Simulation summary

When a Si dangling bond (backed by three C) with As in place of the Si near the interface of nitrided SiO2 on the polar faces of 4H-SiC (nitrided SiO₂/4H-SiC interface 1 (Si face, (0001)), 0.7 Å into the 4H-SiC) is calculated with HISS (remark: one site in one model; the same calculation in HSE06 missed its lab check), the (+1/0) charge transition level above the VBM of 4H-SiC is 0.49 eV.